DFT results

| crystal | case | method | result |
|---|---|---|---|
| cubic (zinc blende) Al0.75Sc0.25N with 4.17% cation substitution by Si and 4.17% anion substitution by C | zero stress, one Al34Sc12Si2C2N46 special quasirandom structure (SQS) | r2SCAN+rVV10 | Al effective coordination number 4.0; mean Al bond length 1.911 Å; Sc effective coordination number 4.0; mean Sc bond length 2.067 Å; Si effective coordination number 4.0; mean Si bond length 1.811 Å |
| planar-constrained layered hexagonal phase of Al0.75Sc0.25N with 8.33% of the cations replaced by Ti and 8.33% of the anions by C | zero stress, one Al32Sc12Ti4C4N44 special quasirandom structure (SQS) | r2SCAN+rVV10 | Al effective coordination number 4.5; mean Al bond length 1.977 Å; Ti effective coordination number 4.7; mean Ti bond length 2.012 Å; Sc effective coordination number 4.9; mean Sc bond length 2.113 Å |
| Si-doped layered hexagonal AlN with charge-compensating cation vacancies (Si on 6.25%, vacancies on 2.08% of cation sites), layers held flat | wz (0001) in-plane lattice, ε∥ = +1%, 1 SQS, Al44Si3N48 | r2SCAN+rVV10 | Al effective coordination number 3.8; mean Al bond length 1.848 Å; Si effective coordination number 3.7; mean Si bond length 1.732 Å; N effective coordination number 3.7; mean N bond length 1.838 Å |
| (Zn, Hf) co-doped layered hexagonal Al0.75Sc0.25N with 2.08% Zn and 2.08% Hf on the cation sites, layers held flat | zero stress, one Al34Sc12HfZnN48 special quasirandom structure (SQS) | r2SCAN+rVV10 | Al effective coordination number 4.5; mean Al bond length 1.968 Å; Sc effective coordination number 4.9; mean Sc bond length 2.107 Å; Zn effective coordination number 4.4; mean Zn bond length 2.061 Å |
| (Mg, Ti) co-doped layered hexagonal AlN with 8.33% Mg and 8.33% Ti on the cation sites, layers held flat | wz (0001) in-plane lattice, ε∥ = +2%, 1 SQS, Al40Mg4Ti4N48 | r2SCAN+rVV10 | Al effective coordination number 4.0; mean Al bond length 1.884 Å; Mg effective coordination number 4.4; mean Mg bond length 2.011 Å; Ti effective coordination number 4.4; mean Ti bond length 1.933 Å |
| Si-doped layered hexagonal Al0.75Sc0.25N with charge-compensating cation vacancies (Si on 6.25%, vacancies on 2.08% of cation sites), layers held flat | wz (0001) in-plane lattice, ε∥ = -2%, 1 SQS, Al32Sc12Si3N48 | r2SCAN+rVV10 | Al effective coordination number 3.3; mean Al bond length 1.803 Å; Sc effective coordination number 4.0; mean Sc bond length 2.006 Å; Si effective coordination number 3.3; mean Si bond length 1.671 Å |
| (Ca, Ti) co-doped layered hexagonal AlN with 16.7% Ca and 16.7% Ti on the cation sites, layers held flat | wz (0001) in-plane lattice, ε∥ = -2%, 1 SQS, Al32Ca8Ti8N48 | r2SCAN+rVV10 | Al effective coordination number 3.3; mean Al bond length 1.809 Å; Ca effective coordination number 4.4; mean Ca bond length 2.171 Å; Ti effective coordination number 3.6; mean Ti bond length 1.876 Å |
| (B, La) co-doped layered hexagonal AlN with 8.33% B and 8.33% La on the cation sites, layers held flat | zero stress, one Al40B4La4N48 special quasirandom structure (SQS) | r2SCAN+rVV10 | Al effective coordination number 4.2; mean Al bond length 1.933 Å; B effective coordination number 2.9; mean B bond length 1.531 Å; La effective coordination number 4.3; mean La bond length 2.314 Å |